Computed values

The recoil ejection of OH from the surface of GaN(10-10), with one OH on each top Ga and one H on each top N (kick along the outward normal to the group OH as a whole, which has 1 O-Ga bond to the surface and whose O lies 0.48 Å below the highest atom, 0.99 nm² cell at 0 K, one trajectory after a recoil of 5.243 eV) was studied in r²SCAN molecular dynamics, where its spin magnetic moment within the atom-centered spheres of the OH at 7.28 fs into the trajectory equals 0.00 μ_B, its spin magnetic moment within the atom-centered spheres of the OH at 15.85 fs into the trajectory equals 0.00 μ_B, its spin magnetic moment within the atom-centered spheres of the OH at 26.35 fs into the trajectory equals 0.37 μ_B, its spin magnetic moment within the atom-centered spheres of the OH at 39.85 fs into the trajectory equals 0.55 μ_B, its spin magnetic moment within the atom-centered spheres of the OH at 57.85 fs into the trajectory equals 0.65 μ_B and its spin magnetic moment within the atom-centered spheres of the OH at 78.85 fs into the trajectory equals 0.68 μ_B.